Ta2Ni in Fmmm by N12 → density of states within about 0.4 eV of the Fermi level 0.879 states/eV per atom
ordered Ta1.5Nb0.5Au3 in Amm2 by DFT-r2SCAN → density of states within about 0.4 eV of the Fermi level 0.626 states/eV per atom, highest zone-centre vibration of the computed cell 191.9 cm⁻¹, energy of mixing from Nb2Au3 and Ta2Au3 in the I4/mmm structure -1.093 meV/atom
Ba4CoCuO6 in C2/m by DFT-PBEsol → density of states within about 0.4 eV of the Fermi level 0.359 states/eV per atom, spin polarisation near the Fermi level -81.00 %, largest spin moment on one atom 1.498 μB
W2ZrMoS8 in P3m1, on the lattice of W2TiMoS8 by rVV10 → density of states within about 0.4 eV of the Fermi level 0.147 states/eV per atom
Sr4Pt in P2/m by MS-B86bl → density of states within about 0.4 eV of the Fermi level 0.797 states/eV per atom
TaNb2Co6Ga3 in Immm by DFT-PBEsol → density of states within about 0.4 eV of the Fermi level 0.511 states/eV per atom, spin polarisation near the Fermi level 6.43 %, shear modulus (Hill average) 91.93 GPa, Young's modulus (Hill average) 242.0 GPa, highest zone-centre vibration of the computed cell 253.9 cm⁻¹, largest spin moment on one atom 1.015 μB
GaSbS2 in P2/c by DFT-HSE06 → density of states within about 0.4 eV of the Fermi level 0.104 states/eV per atom, highest zone-centre vibration of the computed cell 356.0 cm⁻¹
MnFe3 in Pm-3m by GW (G0W0@PBEsol) (remark: doubtful) → density of states within about 0.4 eV of the Fermi level 1.731 states/eV per atom
La2W4PbSiGe2C2 in I4mm by HISS → density of states within about 0.4 eV of the Fermi level 0.284 states/eV per atom, energy of mixing from La2W4SiGe3C2 and La2W4Pb3SiC2 in the I4mm structure -1.939 meV/atom
ZrRuSi in Pnma by DFT-PBEsol (remark: doubtful: the average over energy may be far from the value at the Fermi level itself, and can even change the other way) → density of states within about 0.4 eV of the Fermi level 0.543 states/eV per atom
platinum by DFT-r2SCAN → density of states within about 0.4 eV of the Fermi level 1.482 states/eV per atom, Drude plasma energy (mean over directions) 8.848 eV, resistivity times mean free path, ρλ (mean over directions) 3.613 10⁻¹⁶ Ω m² [experiment: plasma energy = 5.1 eV]
V3Zn6Al2Ga in C2/m, at 2 GPa by AM05 → density of states within about 0.4 eV of the Fermi level 0.413 states/eV per atom
CdPbGeO4 in Pmc21, -0.8% biaxial strain in the (100) plane by DFT-PBEsol → density of states within about 0.4 eV of the Fermi level 0.139 states/eV per atom, energy relative to the unstrained cell 0.613 meV/atom, mean in-plane stress, positive in tension -0.839 GPa
Nb4VCrC2N4 in Cm, +3% biaxial strain in the (100) plane, other dimensions held by AM05 → density of states within about 0.4 eV of the Fermi level 0.444 states/eV per atom
HfMoGe in Pnma by DFT-HSE06 → density of states within about 0.4 eV of the Fermi level 0.327 states/eV per atom
Ti3W3Al2C4 in P3m1 by AM05 → density of states within about 0.4 eV of the Fermi level 0.385 states/eV per atom
VAu5 in P2/m by LDA (VWN) → density of states within about 0.4 eV of the Fermi level 0.752 states/eV per atom, largest spin moment on one atom 2.245 μB
PdIn in R-3m by MS-B86bl → density of states within about 0.4 eV of the Fermi level 0.339 states/eV per atom
YRhC2 in C2 by DFT-PBEsol (remark: doubtful: it relaxed to a cell whose proportions differ from the given one's by over 8%) → density of states within about 0.4 eV of the Fermi level 0.237 states/eV per atom
ordered W0.5Mo0.5Al5 in P312 by r²SCAN+rVV10 → density of states within about 0.4 eV of the Fermi level 0.167 states/eV per atom
ordered Ta2.5Nb1.5Au in Amm2 by DFT (LDA) → density of states within about 0.4 eV of the Fermi level 0.963 states/eV per atom
Ca2Cd2SiGe in Imma by HISS+SOC (remark: doubtful) → density of states within about 0.4 eV of the Fermi level 0.114 states/eV per atom
ordered Hf0.5Zr0.5TaN in Imma by DFT-r2SCAN → density of states within about 0.4 eV of the Fermi level 0.426 states/eV per atom, highest zone-centre vibration of the computed cell 582.1 cm⁻¹, energy of mixing from ZrTaN and HfTaN in the P4/nmm structure 1.270 meV/atom
Ti4Ru4C3N in I4mm by DFT-r2SCAN → density of states within about 0.4 eV of the Fermi level 0.517 states/eV per atom